Formula	Space group	Method	Remark	net magnetization [μ_B/atom]
MgPd2Sn	Fm-3m	DFT-PBE	-	0.00
Ag₂CuPSe₄	Pmn2₁, no. 31	DFT-r2SCAN	-	0.00
SrSn2	Imma	DFT-r2SCAN	-	0.00
LiMo₂Al₅	P4/mmm, no. 123	DFT-r2SCAN	-	0.00
YP₈I₃	P1̄, no. 2	r2SCAN+rVV10	-	0.00
Li₂Pt₂H₃	Pmmm, no. 47	DFT-PBEsol	-	0.00
BiSnSe	P3̄m1, no. 164	r2SCAN+rVV10	-	0.00
Rb2TlPo6	I4/mmm	r2SCAN+rVV10	-	0.00
MgCo₃SiB	P6̄2m, no. 189	DFT-r2SCAN	the magnetic order is undecided	0.00
InHf₂N₃	R3̄m, no. 166	r2SCAN+rVV10	-	0.00
KCdScTe₃	Cmcm, no. 63	DFT-r2SCAN	-	0.00
MgWO₄	P1̄, no. 2	DFT-r2SCAN	-	0.00
In₂SiF₆	P3̄m1, no. 164	r2SCAN+rVV10	-	0.00
Na₂CaSbH	P4/mmm, no. 123	r2SCAN+rVV10	-	0.00
BGO (Bi₄Ge₃O₁₂)	-	DFT-r2SCAN	-	0.00
AgI	Cmcm, no. 63	r2SCAN+rVV10	-	0.00